gallium nitride (No. 194) by rev-vdW-DF2 (remark: doubtful) -> hole mass (harmonic mean over directions) 1.657 m_e [experimental value: GaN (P63mc): hole mass = 0.6 m_e (300 K)]
GeSi5N8 (I-4), +0.75% uniaxial strain along [110] by LDA (remark: doubtful) -> hole mass (harmonic mean over directions) 1.270 m_e
half-Heusler ScPtSb (F-43m) by LDA -> hole mass (harmonic mean over directions) 0.216 m_e
ordered Hf₀.₂₅Zr₀.₇₅Se₂ (No. 215) by LDA (remark: doubtful) -> hole mass (harmonic mean over directions) 0.308 m_e
LaLuAl₂O₆ (No. 121) by GGA-PBEsol -> hole mass (harmonic mean over directions) 0.992 m_e
In3Al2P5 (R3m), +2.4% biaxial strain in the (0001) plane by LDA -> hole mass (harmonic mean over directions) 0.183 m_e
GaBP2 (P-4m2) by PBE+D3(BJ) (remark: doubtful: the gap is so narrow that the bands may be inverted) -> hole mass (harmonic mean over directions) 0.241 m_e
chromium(II) iodide (No. 4), biaxially strained by +1.5% in the (010) plane by PBE+D3(BJ) (remark: doubtful: the gap is so narrow that the bands may be inverted) -> hole mass (harmonic mean over directions) 1.936 m_e
InGaBN₃ (No. 8) by GGA-PBE -> hole mass (harmonic mean over directions) 0.480 m_e
BiAlO3 (R3m), +1.5% biaxial strain in the (0001) plane, other dimensions held by GLLB-SC -> hole mass (harmonic mean over directions) 1.712 m_e
TiSO₅ (No. 62), +4.5% shear, axes [100] and [001] by r²SCAN+D3(BJ) (remark: doubtful) -> hole mass (harmonic mean over directions) 1.631 m_e
InSbCl₃I₃ (No. 143), at the lattice parameters of BiSbCl₃I₃ by RPBE+D3 (remark: doubtful) -> hole mass (harmonic mean over directions) 3.014 m_e
NaBrF₂ (No. 166) by GGA-PBEsol (remark: doubtful) -> hole mass (harmonic mean over directions) 2.676 m_e
potassium hexafluoronickelate(IV) (No. 225) by GGA-PBEsol (remark: doubtful) -> hole mass (harmonic mean over directions) 6.957 m_e
MoSeTe (No. 187) by PBE+D3(BJ) -> hole mass (harmonic mean over directions) 0.787 m_e
Na3GaF6 (Fm-3m) by SCAN (remark: doubtful) -> hole mass (harmonic mean over directions) 3.254 m_e
glaserite K₁.₅Na₀.₅SO₄ by optB88-vdW (remark: doubtful) -> hole mass (harmonic mean over directions) 4.251 m_e
NaBaZrNbO₆ (No. 216) by LDA (remark: doubtful) -> hole mass (harmonic mean over directions) 1.403 m_e
BiSbTe₃, atomically thin sheet by TPSS -> hole mass (harmonic mean over directions) 0.739 m_e
Zn₇S₅Se₂ (No. 119) by GGA-PBEsol -> hole mass (harmonic mean over directions) 0.349 m_e
ordered AlSe₀.₅S₀.₅ (No. 187) by PBE+D3(BJ) -> hole mass (harmonic mean over directions) 0.510 m_e, shear modulus (Hill average) 20.15 GPa, Young's modulus (Hill average) 50.45 GPa, elastic constant C11 103.4 GPa, elastic constant C12 28.43 GPa
ScPb2NbO6 (Amm2) by LAK -> hole mass (harmonic mean over directions) 0.695 m_e
zincblende cadmium telluride (No. 216) by GGA-PBEsol -> hole mass (harmonic mean over directions) 0.140 m_e [experimental value: hole mass = 0.72 m_e]
lithium metaphosphate (No. 160) by rVV10 -> hole mass (harmonic mean over directions) 2.217 m_e
clinocervantite (antimony tetroxide), ε_[001] = +1.6%, uniaxial by GGA-PBEsol -> hole mass (harmonic mean over directions) 1.381 m_e, energy relative to the unstrained cell 1.131 meV/atom, uniaxial stress, positive in tension 1.981 GPa
SnPtS₄, atomically thin sheet by optB88-vdW -> hole mass (harmonic mean over directions) 0.483 m_e
LaHO₂ (No. 11), -4.5% biaxial (001) strain at constant perpendicular cell length by r²SCAN -> hole mass (harmonic mean over directions) 3.167 m_e, energy relative to the unstrained cell 40.30 meV/atom, mean in-plane stress, positive in tension -11.34 GPa
lithium niobate-type zinc metagermanate, biaxially strained by +2% in the (0001) plane by r²SCAN+D3(BJ) -> hole mass (harmonic mean over directions) 3.554 m_e
BaSrO2 (R-3m), -3% biaxial strain in the (0001) plane by PBEsol+D3(BJ) -> hole mass (harmonic mean over directions) 1.287 m_e, energy relative to the unstrained cell 16.43 meV/atom, mean in-plane stress, positive in tension -4.980 GPa
YGa₂N₃ (No. 156) by r²SCAN -> hole mass (harmonic mean over directions) 2.447 m_e
titanium orthosilicate (No. 164) by GGA-PBEsol -> hole mass (harmonic mean over directions) 1.127 m_e
Zr₃GeO₈ (No. 12), at the lattice parameters of Sn₃GeO₈ by vdW-DF2 -> hole mass (harmonic mean over directions) 2.058 m_e